DFT results

crystal	symmetry	functional	formation energy [eV per atom]
hexagonal HfPdSb	P-62m	N12	-0.7
orthorhombic In4Al4N2AsP5	Imm2	GGA-PBEsol	-0.3